thermal ALD cycle Ru3(CO)12/purge/O2/purge/H2/purge for Ru growth on Ru(0001), doses: 10 Pa for 2 s then 100 Pa for 10 s then 100 Pa for 10 s, with 5 s purges by a mean-field microkinetic model on rev-vdW-DF2 (worse than guessing on published processes) (remark: this model missed its lab check; the model has no sink for the precursor's carbon, so any that stays limits growth; rests on which adsorbates are assumed to crowd each other; the film may be impure) => T_low of the atomic layer deposition window, scanned from 50 to 400 °C 50 °C
thermal ALD of Ir on Ir(111) from Ir(acac)(CO)2, then (CH3)2NNH2, doses: 10 Pa for 2 s then 100 Pa for 10 s, with 5 s purges, acac: acetylacetonate by a mean-field microkinetic model on RPBE//rev-vdW-DF2 (worse than guessing on published processes) (remark: this model missed its lab check; the model has no sink for the precursor's carbon, so any that stays limits growth) => T_low of the atomic layer deposition window, scanned from 50 to 400 °C 350 °C